First-principles data

ordered Ge0.5Si0.5O2 (P-42_1m), (1 0 0) surface, 8.7 Å slab | PBEsol (remark: doubtful: it includes the strain energy of another functional's geometry) | surface energy: 1.24 J m⁻²
ordered Mg0.5Cd0.25Zn0.25O (P3m1), neutral missing Cd atom (VCd), calculated in a cell of 32 atoms | PBEsol | total spin magnetic moment of the cell: 2 μ_B | max. atomic spin moment m_s: 0.400 μ_B
CoNiAs2 (Pnnm) | PBEsol | atomic volume: 13.8 Å³ per atom
aluminum arsenide, (110) film, thickness ≈ 10 Å | BLYP+D3(BJ) | CBM depth below vacuum: 3.96 eV